compound & case & method & remark & ΔE$_{rxn}$ (electronic) [eV] & free energy of reaction, ΔG$_r$, at 200 °C and a partial pressure of 1 bar for each gas [eV] & free energy of reaction, ΔG$_r$, at 300 °C and a partial pressure of 1 bar for each gas [eV] & free energy of reaction, ΔG$_r$, at 400 °C and a partial pressure of 1 bar for each gas [eV] \\
\hline
reaction Sc(Me-amd)3(g) + SiH3Cl(g) → ScSi(s) + 3 C2H4(g) + 6 HCN(g) + 11/2 H2(g) + HCl(g) & Me-amd: N,N'-dimethylacetamidinate & r2SCAN+rVV10//rev-vdW-DF2 & this method missed its lab check, putting depositions too far uphill & 16.61 & 5.80 & 3.91 & 2.01 \\
reaction TiCl4(g) + 11/2 SiH4(g) → TiSi2(s) + 1/2 SiCl2(g) + 3 SiH3Cl(g) + 13/2 H2(g) & - & optB88-vdW//rev-vdW-DF2 & this method missed its lab check, putting depositions too far uphill & 0.89 & -1.14 & -1.52 & -1.92 \\
W deposition via WBr5(g) + 5/2 BH3(g) → W(s) + 5/2 BHBr2(g) + 5/2 H2(g) & - & r2SCAN+rVV10//rev-vdW-DF2 & this method missed its lab check, putting depositions too far uphill & -2.90 & -3.85 & -4.01 & -4.17 \\
reaction Co(Me-amd)2(g) → Co(s) + 7/2 C(s) + 2 N2(g) + 9/2 CH4(g) & Me-amd: N,N'-dimethylacetamidinate & r2SCAN+rVV10//rev-vdW-DF2 & this method missed its lab check, putting depositions too far uphill & -3.80 & -7.48 & -8.15 & -8.80 \\
reaction 1.362 W(s) + HCHO(g) → 0.02128 W17O47(s) + WC(s) + H2(g) & - & optB88-vdW//rev-vdW-DF2 & not checked against measurements & -2.52 & -2.36 & -2.30 & -2.24 \\
the reaction 22 TiSi(s) + Ti(CH3)2Cp2(g) → 11 TiSi2(s) + 12 TiC(s) + 8 H2(g) & - & RPBE//rev-vdW-DF2 & this method missed its lab check, putting depositions too far uphill & -1.63 & -7.35 & -8.15 & -8.95 \\
the reaction Ti(CH3CH(CH3)O)4(g) + Al(C2H5)3(g) → TiAl(s) + 15/4 CH3CH(CH3)OH(g) + 1/4 CH3CHCH2(g) + 23/8 C2H4(g) + 1/4 CO(g) & - & rev-vdW-DF2 & this method missed its lab check, putting depositions too far uphill & 6.69 & 2.93 & 2.20 & 1.49 \\
ZrSi$_2$ deposition via ZrBr$_4$(g) + 2 SiCl$_4$(g) + 6 H$_2$(g) → ZrSi$_2$(s) + 4 HBr(g) + 8 HCl(g) & - & RPBE//rev-vdW-DF2 & this method missed its lab check, putting depositions too far uphill & 9.14 & 6.85 & 6.38 & 5.92 \\
the reaction Cu(hfac)(cod)(g) + 18/5 H2O(g) → Cu(s) + cod(g) + 14/5 CO2(g) + 11/10 C2H2(g) + 6 HF(g) & cod: 1,5-cyclooctadiene, hfac: hexafluoroacetylacetonate & optB88-vdW//rev-vdW-DF2 & this method missed its lab check, putting depositions too far uphill & 0.68 & -4.22 & -5.16 & -6.10 \\
reaction TaH3Cp2(g) + 3 SiH2Cl2(g) → TaSi2(s) + SiCl2(g) + 5 C2H2(g) + 5/2 H2(g) + 4 HCl(g) & - & optB88-vdW//rev-vdW-DF2 & this method missed its lab check, putting depositions too far uphill & 14.62 & 7.97 & 6.72 & 5.47 \\
reaction 19 HfSi(s) + HfCp2Cl2(g) → 19/2 HfSi2(s) + 10 HfC(s) + 1/2 HfCl4(g) + 5 H2(g) & - & RPBE//rev-vdW-DF2 & this method missed its lab check, putting depositions too far uphill & -1.61 & -5.57 & -6.08 & -6.63 \\
reaction 2 MoF5(g) + 10/3 (CH3)2NNH2(g) → Mo2N(s) + 10/3 CH3NCH2(g) + 7/6 N2(g) + 10 HF(g) & - & r2SCAN+rVV10//rev-vdW-DF2 & this method missed its lab check, putting depositions too far uphill & 3.04 & -3.65 & -4.89 & -6.15 \\
the reaction 5 Ti(N(CH3)2)4(g) + 3 SiH3N(CH3)2(g) → Ti5Si3(s) + 23 CH3NCH2(g) + 16 H2(g) & - & r2SCAN+rVV10//rev-vdW-DF2 & this method missed its lab check, putting depositions too far uphill & 34.13 & 9.75 & 5.52 & 1.25 \\
reaction Ti(N(CH3)2)3Cp(g) + 2 SiHCl3(g) → TiSi(s) + SiCl4(g) + 4 C2H4(g) + 3 HCN(g) + 2 H2(g) + 2 HCl(g) & - & r2SCAN+rVV10//rev-vdW-DF2 & this method missed its lab check, putting depositions too far uphill & 10.47 & 3.21 & 1.90 & 0.59 \\
the reaction 2 Ni(iPr-amd)2(g) + 7 AlI3(g) + 13/2 H2(g) → Ni2Al3(s) + 4 Al(iPr-amd)I2(g) + 13 HI(g) & iPr-amd: N,N'-diisopropylacetamidinate & rev-vdW-DF2 & this method missed its lab check, putting depositions too far uphill & -1.08 & -2.23 & -2.43 & -2.64 \\
reaction Co(tmeda)Cl2(g) + 2 SiH(CH3)3(g) → Co(s) + tmeda(g) + 2 SiCl(CH3)3(g) + H2(g) & tmeda: tetramethylethylenediamine & RPBE//rev-vdW-DF2 & this method missed its lab check, putting depositions too far uphill & -1.29 & -1.94 & -2.05 & -2.16 \\
the reaction Ir(CH2CHCH2)(CO)3(g) + HCHO(g) → Ir(s) + CH2CCH2(g) + 4 CO(g) + 3/2 H2(g) & - & r2SCAN+rVV10//rev-vdW-DF2 & this method missed its lab check, putting depositions too far uphill & 3.98 & 0.51 & -0.10 & -0.72 \\
reaction 2 Ru(Me-amd)2(CO)2(g) + 3 SiH3N(CH3)2(g) → Ru2Si3(s) + 4 CH3NCCH2(g) + 3 CH3NCH2(g) + 4 HCN(g) + 4 CO(g) + 12 H2(g) & Me-amd: N,N'-dimethylacetamidinate & r2SCAN+rVV10//rev-vdW-DF2 & this method missed its lab check, putting depositions too far uphill & 20.78 & 3.37 & 0.34 & -2.70 \\
the reaction Ru(EtCp)(dmpd)(g) + CH3OH(g) → Ru(s) + Hdmpd(g) + EtCpH(g) + HCHO(g) & EtCpH: 1-ethylcyclopentadiene, Hdmpd: 2,4-dimethyl-1,3-pentadiene, dmpd: 2,4-dimethylpentadienyl & r2SCAN+rVV10//rev-vdW-DF2 & this method missed its lab check, putting depositions too far uphill & 0.78 & -0.36 & -0.58 & -0.79 \\
reaction Pt(CH3)3Cp(g) + 16 N2O(g) → Pt(s) + 8 CO2(g) + 7 H2(g) + 16 N2(g) & - & r2SCAN+rVV10//rev-vdW-DF2 & this method missed its lab check, putting depositions too far uphill & -38.03 & -48.82 & -50.68 & -52.58 \\
reaction Ni(EtCp)2(g) + 4 AlH3(N(CH3)3)(g) → NiAl3(s) + Al(EtCp)(g) + EtCpH(g) + 4 N(CH3)3(g) + 11/2 H2(g) & EtCpH: 1-ethylcyclopentadiene & RPBE//rev-vdW-DF2 & this method missed its lab check, putting depositions too far uphill & -2.76 & -6.76 & -7.55 & -8.35 \\
reaction Ti(N(CH3)2)3Cp(g) + 13 AlH(CH3)2(g) → Al3Ti(s) + Al(CH3)2Cp(g) + 9 Al(CH3)3(g) + 3 HCN(g) + 19/2 H2(g) & - & optB88-vdW//rev-vdW-DF2 & this method missed its lab check, putting depositions too far uphill & 0.94 & -4.42 & -5.38 & -6.35 \\
reaction Hf(N(CH3)2)3Cp(g) + 6 SiH2Cl2(g) → HfSi(s) + 2 SiHCl3(g) + 3 SiCl2(g) + 4 C2H4(g) + 3 HCN(g) + 7 H2(g) & - & optB88-vdW//rev-vdW-DF2 & this method missed its lab check, putting depositions too far uphill & 12.27 & 2.98 & 1.31 & -0.37 \\
reaction 5 Ta(N(CH3)2)5(g) + 6 NH3(g) → Ta5N6(s) + 25 HCN(g) + 43/2 H2(g) + 25 CH4(g) & - & r2SCAN+rVV10//rev-vdW-DF2 & this method missed its lab check, putting depositions too far uphill & 32.30 & -16.98 & -25.52 & -34.06 \\
reaction Rh(C2H4)2Cp(g) + 5 HCOOH(g) → Rh(s) + 2 C2H4(g) + 10 CO(g) + 15/2 H2(g) & - & r2SCAN+rVV10//rev-vdW-DF2 & this method missed its lab check, putting depositions too far uphill & 13.15 & 2.00 & 0.10 & -1.80 \\
the reaction Ru(C6H6)(chd)(g) + AlH(CH3)2(g) → RuAl(s) + 2 C6H6(g) + 1/2 H2(g) + 2 CH4(g) & chd: 1,3-cyclohexadiene & RPBE//rev-vdW-DF2 & this method missed its lab check, putting depositions too far uphill & -4.42 & -5.73 & -6.00 & -6.26 \\
Ir$_4$Si$_5$ deposition via 4 IrF$_6$(g) + 10 SiH$_4$(g) → Ir$_4$Si$_5$(s) + 5 SiF$_4$(g) + 18 H$_2$(g) + 4 HF(g) & - & rev-vdW-DF2 & this method missed its lab check, putting depositions too far uphill & -56.52 & -63.43 & -64.81 & -66.24 \\
reaction Ta(N(CH3)2)5(g) + 31/9 [Al(CH3)2Cl]2(g) + 2 H2(g) → Al3Ta(s) + 4/9 Al(CH3)3(g) + 31/9 Al(CH3)Cl2(g) + 5 CH3NCH2(g) + 9 CH4(g) & - & optB88-vdW//rev-vdW-DF2 & this method missed its lab check, putting depositions too far uphill & 5.68 & -2.45 & -4.05 & -5.63 \\
reaction Ir(C2H4)2Cp(g) + 15/7 AlH(CH3)2(g) → IrAl(s) + 8/7 AlCp(g) + 2 C2H4(g) + 25/7 CH4(g) & - & optB88-vdW//rev-vdW-DF2 & this method missed its lab check, putting depositions too far uphill & -3.94 & -5.57 & -5.94 & -6.28 \\
the reaction Ni2Al3(s) + NiCp2(g) → 3 NiAl(s) + 15/2 C(s) + 5/2 CH4(g) & - & optB88-vdW//rev-vdW-DF2 & this method missed its lab check, putting depositions too far uphill & -6.35 & -7.07 & -7.21 & -7.33 \\